Simulation summary

compound; symmetry; system; theory; remark; result
CdGa4O7; C2/c; Hg substituting for Ga (site 2 of 2), 1 in 8; DD-RSH-CAM; -; "calculated gap between filled and empty levels 3.702 eV; net spin moment of the cell 1 μB; largest spin moment on one atom 0.704 μB"
MgSc2Se; R-3m; (11-20) surface, 5.4 Å film; GGA-PBEsol; -; work function 3.2 eV
MgPb4Se5; C2/m; (100) surface, 6.1 Å film; HISS+SOC; -; ionization energy 5.1 eV
Zr₂NiZn₃; P6₃/mmc; W replacing Zr (W_Zr), 1 out of 12; r²SCAN; -; density of states within about 0.4 eV of the Fermi level 0.800 states/eV per atom
ZrCl; -; neutral Cl-on-Zr antisite (Cl_Zr) in a sheet, 36-atom supercell; vdW-DF2; doubtful; work function 4.5 eV
La₃Ni₂Ge₂; Immm; (100)-oriented surface, 10.6 Å thick; LDA; -; density of states within about 0.2 eV of the Fermi level 0.818 states/eV per atom
NbRhCoGa; F4̄3m; (110)-oriented surface, 8.6 Å thick; r²SCAN; doubtful; work function 4.5 eV
TiNbGaC; P3̄m1; neutral Nb-on-Ga antisite (Nb_Ga), 32-atom supercell; GGA-PBEsol; -; density of states within about 0.4 eV of the Fermi level 0.451 states/eV per atom